formula  symmetry  system  method  remark  result  lab value
MgGe4O9  P321  -  HSE06  -  theoretical E_g 4.26 eV  -
ScTi3N4  R-3m  (01-18)-oriented surface  r2SCAN  -  vacuum work function 2.56 eV  -
VIr2  I4_1/amd  -  r2SCAN  -  volumetric mass density 17.43 g/cc; ΔE vs. competing phases 35 meV/atom; crystal binding energy relative to isolated atoms 6.84 eV/atom; total DOS at the Fermi energy 0.65 per eV per atom  -
ZrTa3B4  Pmm2  (0 0 1)-oriented surface  r2SCAN  -  molecular H2O adsorption energy (DFT, r2SCAN) -1.14 eV  -
SrIn2Bi2  P6_3/mmc  -  r2SCAN+rVV10  -  volumetric mass density 6.87 g/cc; ΔE vs. competing phases -15 meV/atom; crystal binding energy relative to isolated atoms 2.94 eV/atom; total DOS at the Fermi energy 0.03 per eV per atom  -
Pr2NiGa12  P4/nbm  -  r2SCAN  -  cell volume per atom 18.6 Å3/atom  -
Magnéli phase tetravanadium heptoxide  -  element: V  PBEsol+U+V (U and V by linear response)  -  PBEsol+U+V band gap 2.46 eV  band gap 0.15 eV
Zr3Ge2  P4/mbm  -  PBEsol  -  magnetic moment per atom 0.00 Bohr magnetons per atom  -
Ti2Si  P-62m  -  r2SCAN  -  bulk elastic modulus 147 GPa  -
ordered Sr1.5Ca1.5Ru2O7  P1  -  r2SCAN  -  formation energy from the elements -2.24 eV/atom  -
Ca3AlSb3  Pnma  -  r2SCAN  -  shear modulus G 27 GPa; Young's modulus of elasticity 65 GPa  shear modulus 24.6 GPa (speed of sound)
Hf4SiC2  Cmcm  (1 3 0)-oriented surface  r2SCAN+rVV10  -  surface formation energy 2.15 J/m^2  -
Mg4ZnSe5  R3m  (11-20) surface  r2SCAN  -  E_vac − E_VBM 6.18 eV  -
Bi7MoSb24S48  Cm  -  HSE06  -  theoretical E_g 1.31 eV  -
kyawthuite (bismuth antimonate)  -  -  HSE06  -  theoretical minimum vertical gap between the valence and conduction bands 4.57 eV  -
Li2NiSnO4  P2/m  -  r2SCAN+U  the crystal is unstable  ΔE for O2 release 4.61 eV per molecule  -